aqueous-phase Si–O bond scission in the SiO2 cluster model Si(OH)3-OSi(OH)3 by HF in the presence of acetic acid, associative route in 1 M pre-associated etchant with 3 extra explicit solvent waters
functional: PBE0-D3(BJ)/SMD//B3LYP-D4
remark: this method missed its lab check
ΔG of the product complex vs. separated reactants (25 °C): -1.1 kJ/mol

combined attack of HF and H3O⁺ on a Si(OSiH3)(OH)F-OSiH3 cluster representing SiO2 with Si–O bond rupture in aqueous medium, associative route in 1 M pre-associated etchant with 3 extra explicit solvent waters
functional: PBE0-D3(BJ)/SMD//B3LYP-D4
remark: this method missed its lab check
ΔG of the product complex vs. separated reactants (25 °C): 24.6 kJ/mol

aqueous-phase reaction of HF2⁻ with SiH(OH)2-SiH3 (Si cluster model) that breaks the Si-Si bond, with 3 extra explicit water molecules and 1 M etchant, via an associative route
functional: LC-ωPBE-D3(BJ)/SMD//B3LYP-D4
remark: this method missed its lab check
ΔG of the product complex vs. separated reactants (25 °C): -96.6 kJ/mol

aqueous-phase scission of the titanium–oxygen bond in Ti(OH)2F-OTi(OH)3 (a molecular model for TiO2) by HCl, 1 M pre-complexed etchant, +3 explicit H2O, new metal-ligand bond forms first
functional: ωB97M-V/SMD//B3LYP-D4
remark: this method missed its lab check; includes the metal's uptake of water; the metal may hold too few waters; forms with a further bridge, which can be much lower, were left out
ΔG of the product complex vs. separated reactants (25 °C): 3.3 kJ/mol

Ge–O scission in GeO2 by NH2OH(aq) (attacking atom: O, cluster model: Ge(OH)3-OGe(OH)3), with 3 extra explicit water molecules and 1 M etchant, via an associative route
functional: r²SCAN-D4/SMD//B3LYP-D4
remark: this method missed its lab check
ΔG of the product complex vs. separated reactants (25 °C): 5.3 kJ/mol

Si–N bond cleavage by aqueous H2PO4⁻ in the silicon nitride cluster model Si(NH2)2F-NHSiH3, with 3 extra explicit water molecules and 1 M etchant, via an associative route
functional: LC-ωPBE-D3(BJ)/SMD//B3LYP-D4
remark: this method missed its lab check; a structure keeps a stray imaginary mode
ΔG of the product complex vs. separated reactants (25 °C): -58.5 kJ/mol

H3O⁺-assisted Si–O bond scission of Si(OH)F2-OH by aqueous HF, associative route in 1 M pre-associated etchant with 3 extra explicit solvent waters
functional: DLPNO-CCSD(T)/CBS//B3LYP-D4 plus ωB97M-V/SMD solvation
remark: this method missed its lab check
ΔG of the product complex vs. separated reactants (25 °C): 22.5 kJ/mol

Si–O bond-breaking reaction of the SiO2 model cluster Si(OH)3-OSi(OH)3 with AcOH in water, with 3 extra explicit water molecules and 1 M etchant, via an associative route
functional: PBE0-D3(BJ)/SMD//B3LYP-D4
remark: this method missed its lab check
ΔG of the product complex vs. separated reactants (25 °C): 38.5 kJ/mol

Si–N scission reaction between F⁻ and a water-solvated silicon nitride cluster (SiF3-NH2), with 3 extra explicit water molecules and 1 M etchant, via an associative route
functional: PBE0-D3(BJ)/SMD//B3LYP-D4
remark: this method missed its lab check
ΔG of the product complex vs. separated reactants (25 °C): -48.4 kJ/mol

aqueous-phase Si–N bond cleavage by H2O in the silicon nitride model cluster Si(NH2)2F-NHSiH3, 1 further explicit water, in pure water, associative path
functional: ωB97M-V/SMD//B3LYP-D4
remark: this method missed its lab check
ΔG of the product complex vs. separated reactants (25 °C): -54.1 kJ/mol

the aqueous cleavage of the B-N bond of B(NH2)(OH)-NHB(NH2)2 (a cluster model of boron nitride) by OH⁻, 3 further explicit waters, etchant at 1 mol/L, associative path
functional: PBE0-D3(BJ)/SMD//B3LYP-D4
remark: this method missed its lab check
ΔG of the product complex vs. separated reactants (25 °C): -10.9 kJ/mol

the aqueous cleavage of the Ge-Cl bond of Ge(OH)3-Cl by H3PO4, 3 further explicit waters, etchant at 1 mol/L, associative path
functional: ωB97M-V/SMD//B3LYP-D4
remark: this method missed its lab check
ΔG of the product complex vs. separated reactants (25 °C): 16.1 kJ/mol

aqueous-phase reaction of OH⁻ with SiH2(OH)-Si(OH)3 (Si cluster model) that breaks the Si-Si bond, with 3 extra explicit water molecules and 1 M etchant, via an associative route
functional: DLPNO-CCSD(T)/CBS//B3LYP-D4 plus ωB97M-V/SMD solvation
remark: this method missed its lab check
ΔG of the product complex vs. separated reactants (25 °C): -143.1 kJ/mol

water attack on cluster-modeled GeO2 (GeCl(OH)2-OGeH3) with Ge-O bond rupture in aqueous solution, 3 additional explicit water molecules, pure water, associative mechanism
functional: r²SCAN-D4/SMD//B3LYP-D4
remark: this method missed its lab check
ΔG of the product complex vs. separated reactants (25 °C): 9.6 kJ/mol

the aqueous cleavage of the Si-N bond of Si(OH)3-NHSi(OH)3 (a cluster model of silicon nitride) by OH⁻, 3 further explicit waters, etchant at 1 mol/L, associative path
functional: r²SCAN-D4/SMD//B3LYP-D4
remark: this method missed its lab check
ΔG of the product complex vs. separated reactants (25 °C): -73.2 kJ/mol

Si–N bond-breaking reaction of Si(NHSiH3)2(OH)-NHSiH3 (a cluster representing silicon nitride) with HF and H3PO4 in water, associative route in 1 M pre-associated etchant with 3 extra explicit solvent waters
functional: PBE0-D3(BJ)/SMD//B3LYP-D4
remark: this method missed its lab check
ΔG of the product complex vs. separated reactants (25 °C): -37.8 kJ/mol